With transition-state theory on rev-vdW-DF2//r2SCAN+rVV10, we obtain for bis(ethylcyclopentadienyl)ruthenium adsorbed on a full inhibitor layer of methanesulfonic acid (bound by MeSO3H → CH3SO3* + ½ H2; 5.6 per nm²) on clean TiN(100) surface (surface cell area 1.78 nm², p = 10 Pa) (remark: not checked against measurements; with estimated vibrations) a log10(equilibrium coverage) of the molecularly adsorbed species at 250 °C, as a fraction of sites and with reactions neglected of -9.5.
With optB88-vdW//r2SCAN+rVV10, we obtain for bis(cyclopentadienyl)dihydridomolybdenum adsorbed on a full inhibitor layer of acetic acid (bound by AcOH → C2H3O* + O* + ½ H2; 3.9 per nm²) on bare Mo(110) (1.54 nm² cell) (remark: not checked against measurements) an adsorption energy of the intact molecule, negative when bound of -0.96 eV.
Calculations on tris(acetylacetonato)ruthenium adsorbed on a full inhibitor layer of (dimethylamino)trimethylsilane (bound by SiMe3(NMe2) → SiC5H14N* + ½ H2; 1.9 per nm²), less one molecule per cell, on bare Ru(0001) surface (surface cell area 1.57 nm²) with transition-state theory on r2SCAN+rVV10 (remark: not checked against measurements; with estimated vibrations) yield an Arrhenius activation energy of molecular desorption at 250 °C of 1.55 eV, a log10 of the prefactor of molecular desorption in s⁻¹ at 250 °C of 24.1, a log10 of the rate constant for non-dissociative desorption in s⁻¹ at 150 °C of 5.6, a log10 of the rate constant for non-dissociative desorption in s⁻¹ at 250 °C of 9.1 and a log10 of the rate constant for non-dissociative desorption in s⁻¹ at 350 °C of 11.5.
With rev-vdW-DF2//r2SCAN+rVV10, we obtain for the reaction Si-H* + MoOCl4 → Si-Cl* + MoHOCl3 on Si₀.₅Ge₀.₅(100)-2×1 surface with one hydrogen atom bonded to each end of every dimer (surface cell area 1.22 nm²) (remark: r2SCAN+rVV10 missed its lab check on barriers; a higher saddle may lie on the way; a lower path may exist; one random arrangement of the alloy) an apparent barrier (transition state vs. separated reactants) of 0.02 eV.
With transition-state theory on r2SCAN+rVV10, we obtain for the reaction Al(iBu)3 → Al(iBu)2* + iBu* (Al(iBu)3 = triisobutylaluminium) at a full inhibitor layer of aniline (bound by aniline → C6H6N* + ½ H2; 2.7 per nm²) on bare W(110) (1.48 nm² cell, gas at 10 Pa) (remark: not checked against measurements; an unconfirmed saddle; with estimated vibrations) a log10 of the pre-exponential factor for the reaction from the adsorbed state in s⁻¹ at 250 °C of 13.1 and a decadic logarithm of the rate coefficient in s⁻¹ for reaction out of the adsorbed state at 250 °C of -16.2.
With ωB97M-V//r2SCAN+rVV10, we obtain for the reaction O-H* + HfCl4 → O-HfCl3* + HCl at a full inhibitor layer of (dimethylamino)trimethylsilane (bound by SiMe3(NMe2) + H* → SiC3H9* + C2H7N; 3.4 per nm²), less one molecule per cell, on (2×1)-reconstructed Si(100) with each dimer capped by one OH and one H (OH groups all on the same side of the row) (surface cell area 1.18 nm²) (remark: not checked against measurements; from a constrained structure, not a true saddle) an apparent barrier (transition state vs. separated reactants) of -0.06 eV, a barrier height measured from the adsorbed state of 1.15 eV and a change in transition-state energy on inhibition, inhibited minus uninhibited, most favourable site on each surface of 0.58 eV.
With transition-state theory on r2SCAN+rVV10, we obtain for the reaction O-H* + Hf(MeCp)2Me2 → O-Hf(MeCp)2Me* + CH4 (Hf(MeCp)2Me2 = dimethylbis(methylcyclopentadienyl)hafnium) at a full inhibitor layer of acetylacetone (enol) (bound by Hacac + OH* → C5H7O2* + H2O; 3.3 per nm²), less one molecule per cell, on amorphous HfO2 with 6.7 OH per nm² (1.19 nm² cell, gas at 10 Pa) (remark: not checked against measurements; a surface atom is drawn up, over an unknown barrier; one patch of a glass that a learned potential made; with estimated vibrations) an Arrhenius desorption energy E_des of the gaseous product, T = 250 °C of 0.01 eV, a log10 of the attempt frequency for desorption of the volatile product in s⁻¹ at 250 °C of 12.9 and a log10 of the desorption rate constant of the gaseous product in s⁻¹ at 250 °C of 12.8.
With transition-state theory on rev-vdW-DF2//r2SCAN+rVV10, we obtain for the reaction Mo(C6H6)2 → Mo(C6H6)* + C6H6 on amorphous TiO₂ with 4.1×10¹⁴ OH/cm² (surface cell area 1.46 nm², p = 10 Pa) (remark: not checked against measurements; its electronic state is in doubt; one patch of a glass that a learned potential made) an Arrhenius desorption energy E_des of the gaseous product, T = 250 °C of 0.37 eV and a log10 of the desorption rate constant of the gaseous product in s⁻¹ at 250 °C of 12.7.
With r2SCAN+rVV10, we obtain for MoO2Cl2 adsorbed on a full inhibitor layer of aniline (bound by aniline + OH* → C6H6N* + H2O; 3.6 per nm²) on wurtzite CoO(0001) with 5.7 bridging OH per nm² (a model of cobalt's native oxide) (1.40 nm² cell) a nearest-neighbour distance from the molecule's Mo to surface O of 2.04 Å, a nearest-neighbour distance from the molecule's O to surface Co of 1.90 Å, a height of the precursor Mo atom above the topmost heavy atom of the undisturbed layer of -2.5 Å and a net molecular charge in the adsorbed state (Bader partitioning) of -0.31 e.
With rev-vdW-DF2//r2SCAN+rVV10, we obtain for the reaction Si(OH)(OtBu)3 → C12H27O4Si* + H* (by C-H scission; Si(OH)(OtBu)3 = tris(tert-butoxy)(hydroxy)silane) on bare Cu(111) surface (surface cell area 1.48 nm²) (remark: not checked against measurements) a reaction energy to the adsorbed products relative to the separated reactants (annealed surface) of -0.04 eV.
Calculations on the reaction Mo(CO)6 → Mo(CO)5* + CO at a full inhibitor layer of octylphosphonic acid (bound by OctPO3H2 + OH* → PC8H18O3* + H2O; 4.1 per nm²) on amorphous SiO₂ with 4.1×10¹⁴ OH/cm² (surface cell area 1.45 nm², p = 10 Pa) with transition-state theory on r2SCAN+rVV10 (remark: not checked against measurements; from a constrained structure, not a true saddle; one patch of a glass that a learned potential made; the slab has a lower form; with estimated vibrations) yield a log10 of the pre-exponential factor for the reaction from the adsorbed state in s⁻¹ at 250 °C of 12.1 and a decadic logarithm of the rate coefficient in s⁻¹ for reaction out of the adsorbed state at 250 °C of -45.7.
With r2SCAN+rVV10, we obtain for the reaction MoCl5 → MoCl4* + Cl* at a full inhibitor layer of pinacolborane (bound by HBpin + H* → BC6H12O2* + H2; 2.7 per nm²), less one molecule per cell, on amorphous Al₂O₃ with 7.2×10¹⁴ OH/cm² (surface cell area 1.11 nm²) (remark: not checked against measurements; one patch of a glass that a learned potential made; the slab has a lower form) a ΔE_rxn (separated reactants → adsorbed products) of -0.88 eV.
Calculations on H2 adsorbed on amorphous WO3 with 4.1 OH per nm² (a model of tungsten's native oxide), carrying the product of O-H* + Ru(EtCp)(dmpd) → O-Ru(EtCp)* + Hdmpd (surface cell area 1.46 nm²) with optB88-vdW//r2SCAN+rVV10 (remark: not checked against measurements; one patch of a glass that a learned potential made; the precursor's own reaction is doubtful) yield an adsorption energy of the intact molecule, negative when bound of -0.35 eV.
With transition-state theory on HSE06-D3(BJ)//r2SCAN+rVV10, we obtain for the reaction O-H* + Hf(MeCp)2Me(OMe) → O-Hf(MeCp)2Me* + MeOH (Hf(MeCp)2Me(OMe) = methoxo(methyl)bis(methylcyclopentadienyl)hafnium) on OH-passivated 4H-SiC(0001) (one Si–OH bond per topmost Si) (surface cell area 0.98 nm², p = 10 Pa) (remark: r2SCAN+rVV10 missed its lab check on sticking probabilities; on the hexagonally stacked one of this polytype's two terraces; with estimated vibrations) a decadic logarithm of the rate coefficient in s⁻¹ for reaction out of the adsorbed state at 250 °C of -5.8.
Calculations on H2 adsorbed on amorphous MoO3 with 4.1 OH per nm² (a model of molybdenum's native oxide), carrying the product of O-H* + Ru(dmpd)2 → O-Ru(dmpd)* + Hdmpd (surface cell area 1.46 nm²) with transition-state theory on r2SCAN+rVV10 (remark: not checked against measurements; one patch of a glass that a learned potential made; the precursor's own reaction is doubtful) yield a log10 of the rate constant for non-dissociative desorption in s⁻¹ at 450 °C of 13.2.
With transition-state theory on r2SCAN+rVV10, we obtain for HfCl4 adsorbed on a full inhibitor layer of pyridine (bound by pyridine → C5H4N* + ½ H2; 5.2 per nm²), less one molecule per cell, on distorted cubic TaN(100), bare (surface cell area 1.54 nm², p = 10 Pa) (remark: not checked against measurements; the ideal slab's distortion is peculiar to this cell; with estimated vibrations) a log10(equilibrium coverage) of the molecularly adsorbed species at 250 °C, as a fraction of sites and with reactions neglected of 0.0.